DFT-PBEsol gives a neutral vacancy on the Cd sublattice (V_Cd) (site 3 of 3) in Cd3Se2Te2Zn (Pm) (32-atom supercell) (remark: doubtful: the moment doesn't fit the electron count, so bands are partly filled on this k-mesh) a cell spin magnetic moment of 0.584 μB and a largest local spin magnetic moment μ_spin of 0.086 μB.

DFT-PBEsol gives an In atom occupying a Ge lattice site (In_Ge) in GeN4SiZn2 (I-4) (on 1 of 4 sublattice sites) a cell spin magnetic moment of 0.998 μB and a largest local spin magnetic moment μ_spin of 0.109 μB.

DFT (r2SCAN) gives a Nb atom occupying a Bi lattice site (Nb_Bi) in eulytite (Bi4O12Si3) (on 1 of 8 sublattice sites) a cell spin magnetic moment of 2 μB.

DFT-PBEsol gives a Pb atom occupying an In lattice site (Pb_In) (site 2 of 2) in Cl6In2RbSc (R3) (on 1 of 6 sublattice sites) a cell spin magnetic moment of 1 μB and a largest local spin magnetic moment μ_spin of 0.339 μB.

BLYP gives a Mn atom occupying a Sc lattice site (Mn_Sc) in AuCaScTe3 (P21/m) (on 1 of 4 sublattice sites) (remark: doubtful: the moment doesn't fit the electron count, so bands are partly filled on this k-mesh) a cell spin magnetic moment of 4.299 μB and a largest local spin magnetic moment μ_spin of 4.072 μB.

DFT (r2SCAN) predicts that a Re atom occupying a Ta lattice site (Re_Ta) (site 1 of 2) in triclinic BiO4Ta (on 1 of 4 sublattice sites) has a cell spin magnetic moment of 2 μB and a largest local spin magnetic moment μ_spin of 0.989 μB.

DFT-PBEsol predicts that a Pb atom occupying a Li lattice site (Pb_Li) in tavorite FLiNiO4S (on 1 of 4 sublattice sites) (remark: doubtful) has a cell spin magnetic moment of 0.190 μB and a largest local spin magnetic moment μ_spin of 1.492 μB.

PBEsol+D3(BJ) predicts that a Pb atom occupying a Ga lattice site (Pb_Ga) (site 1 of 2) in AlGa2In3N6 (R3) (on 1 of 4 sublattice sites) (remark: doubtful: the moment doesn't fit the electron count, so bands are partly filled on this k-mesh) has a cell spin magnetic moment of 0.875 μB and a largest local spin magnetic moment μ_spin of 0.146 μB.

DFT-PBEsol gives a neutral Se interstitial in Cu6MnWSe8 (P-4m2) (32-atom cell) a cell spin magnetic moment of 6 μB and a largest local spin magnetic moment μ_spin of 3.322 μB.

DFT (r2SCAN) gives a neutral vacancy on the Cs sublattice (V_Cs) in CsO3P (Pnma) (40-atom supercell) a cell spin magnetic moment of 1 μB and a largest local spin magnetic moment μ_spin of 0.083 μB.

PBEsol+SOC gives a Re atom occupying a Si lattice site (Re_Si) in BaSi2 (P4332) (on 1 of 16 sublattice sites) (remark: doubtful) a cell spin magnetic moment of 0.264 μB, a largest local spin magnetic moment μ_spin of 0.061 μB and a magnitude of the largest atomic orbital magnetic moment of 0.005 μB.

Hartree-Fock gives Nb substituting for Si (site 2 of 3) in 6H-SiC (P63mc) (1 in 24) (remark: doubtful: a hybrid seldom loses a moment, so this one has probably kept a false state from its start) a cell spin magnetic moment of 0.000 μB and a largest local spin magnetic moment μ_spin of 0.000 μB.

vdW-DF-C09 predicts that Ge substituting for Ga (site 6 of 7) in Ga7P6As (R3m) (1 in 21) (remark: doubtful) has a cell spin magnetic moment of 0.245 μB and a largest local spin magnetic moment μ_spin of 0.041 μB.

DFT-PBEsol gives a Hf atom occupying a Nb lattice site (Hf_Nb) in Nb3O6Zr (R-3) (on 1 of 12 sublattice sites) a cell spin magnetic moment of 1 μB and a largest local spin magnetic moment μ_spin of 0.104 μB.

hybrid DFT (HSE06) predicts that a Sb atom occupying a Cd lattice site (Sb_Cd) (site 2 of 2) in Cd2HgSe6Zn3 (P3m1) (12.5% Sb substitution) (remark: doubtful) has a cell spin magnetic moment of 0.500 μB and a largest local spin magnetic moment μ_spin of 0.217 μB.

PBEsol+SOC gives a neutral In-on-Bi antisite defect (In_Bi) in BiInO4 (P2/c) (24-atom supercell) a cell spin magnetic moment of 2 μB, a largest local spin magnetic moment μ_spin of 0.517 μB and a magnitude of the largest atomic orbital magnetic moment of 0.001 μB.